- monoclinic SnGeO4 (C2/m), neutral vacancy on the O sublattice (VO) (next to 1 Ge and 2 Sn), 36-atom cell, chemical potentials of the pure elements: DFT (r2SCAN) formation energy 4.5 eV